- D03 Fe3Ga (space group Fm-3m), Ni substituting for Ga, 25% Ni: DFT (PBEsol) density of states within about 0.4 eV of the Fermi level 1.022 states/eV per atom, spin polarisation near the Fermi level -37.86 %, net spin moment of the cell 26.76 μB, largest spin moment on one atom 2.403 μB
- Ni3RuLa2Si4 (space group P-4m2): AM05 density of states within about 0.4 eV of the Fermi level 0.514 states/eV per atom
- Al3La9N2 (space group P-3m1), substitutional Ga on the Al site (Ga_Al) (site 2 of 2), 1 out of 6: HSE06 hybrid DFT density of states within about 0.4 eV of the Fermi level 0.603 states/eV per atom
- In3Pd2 (space group P-3m1), substitutional Y on the Pd site (Y_Pd), 1 out of 18: mBEEF density of states within about 0.4 eV of the Fermi level 0.295 states/eV per atom
- A15 SnTa3, substitutional Cd on the Sn site (Cd_Sn), 25% Cd substitution: optB88-vdW density of states within about 0.4 eV of the Fermi level 1.134 states/eV per atom
- ordered Si0.5Ge0.125Sn0.375 (space group P3m1), substitutional In on the Sn site (In_Sn) (site 1 of 3), 16.7% In substitution: rMS-RPBEl density of states within about 0.4 eV of the Fermi level 0.149 states/eV per atom
- Pt5PdAg2 (space group C2/m), neutral Pt vacancy (next to 4 Pd and 8 Pt), 32-atom cell: r2SCAN meta-GGA density of states within about 0.4 eV of the Fermi level 1.086 states/eV per atom
- In7Mg2Ba3 (space group R-3m): HSE06 hybrid DFT density of states within about 0.4 eV of the Fermi level 0.399 states/eV per atom